Mn2ZnN (Cmcm)
functional: r2SCAN
states at the Fermi level: 0.22 per eV per atom